First-principles data

| crystal | space group | system | method | remark | result |
|---|---|---|---|---|---|
| zinc-blende boron monophosphide | F-43m | Si replacing B (SiB) | DD-RSH-CAM | this charge state isn't settled | distance from the Si atom to its nearest neighbour, P (charge +1) 2.15 Å; displacement of the Si atom from the lattice site (charge +1) 0.02 Å; distance from the Si atom to its nearest neighbour, P (charge 0) 2.14 Å; displacement of the Si atom from the lattice site (charge 0) 0.00 Å |
| zinc-blende AlP | F-43m | interstitial Si | DFT-r2SCAN | the guest may have taken a host atom's site; this charge state isn't settled | distance from the Si atom to its nearest neighbour, P (charge +4) 2.26 Å |